When Si–O scission in SiH3-OH by H3PO4(aq) (3 further explicit waters, etchant at 1 mol/L, associative path) is calculated with LC-ωPBE-D3(BJ)/SMD//B3LYP-D4 (remark: this method missed its lab check), the Gibbs energy of the reactant complex relative to the separated reactants (25 °C) is 14.4 kJ/mol, the Gibbs energy of the first transition state relative to the separated reactants (Si-O forms and 2 H transfers, 25 °C) is 58.0 kJ/mol, the Gibbs energy of the intermediate relative to the separated reactants (adduct, 25 °C) is 29.1 kJ/mol and the Gibbs energy of the product complex relative to the separated reactants (25 °C) is 6.9 kJ/mol.